Computed values

Compound, System, Theory, ΔE_sub [eV]
A15 V3Ir, "Pt at the vanadium position (Pt_V), 1 in 24", r²SCAN+SOC, 0.34